Computed values

- MnP-type PtGe, geometry optimized at the r²SCAN level, axis convention b < a < c: LAK + Boltzmann transport with a constant mean free path (remark: the same calculation in r2SCAN missed its lab check; the mean Hall coefficient's sign depends on the scattering that is assumed) initial slope dρ_H/dB of the ordinary Hall resistivity for B ∥ a at 295 K (negative if electron-like) 0.283 ×10⁻¹⁰ m³/C, ordinary low-field Hall coefficient R<sub>H</sub> for B ∥ b at 295 K (negative for electrons) -3.47 ×10⁻¹⁰ m³/C, 295 K low-field ordinary Hall coefficient (B along c, electrons negative, holes positive) 0.274 ×10⁻¹⁰ m³/C, directionally averaged low-field Hall coefficient R<sub>0</sub> at T = 295 K -0.972 ×10⁻¹⁰ m³/C
- SrRu<sub>2</sub>P<sub>2</sub> (I4/mmm), r2SCAN-relaxed structure: HSE06 + Boltzmann transport with a constant relaxation time (remark: the same calculation in r2SCAN missed its lab check on Hall coefficients for a constant mean free path) initial slope dρ_H/dB of the ordinary Hall resistivity for B ∥ a at 295 K (negative if electron-like) 4.58 ×10⁻¹⁰ m³/C, 295 K low-field ordinary Hall coefficient (B along c, electrons negative, holes positive) -9.51 ×10⁻¹⁰ m³/C, directionally averaged low-field Hall coefficient R<sub>0</sub> at T = 295 K -0.119 ×10⁻¹⁰ m³/C
- LiNi2Si (Fm-3m), r2SCAN structure: HSE06 + Boltzmann transport with a constant relaxation time (remark: the same calculation in r2SCAN missed its lab check on Hall coefficients for a constant mean free path) ordinary R<sub>H</sub> at 295 K (low-field limit, negative if electron-like) 0.395 ×10⁻¹⁰ m³/C
- padmaite (BiPdSe), r2SCAN-relaxed structure: PBEsol + Boltzmann transport with a constant relaxation time (remark: the same calculation in r2SCAN missed its lab check on Hall coefficients for a constant mean free path; the mean Hall coefficient's sign depends on the scattering that is assumed) ordinary R<sub>H</sub> at 295 K (low-field limit, negative if electron-like) -4.19 ×10⁻¹⁰ m³/C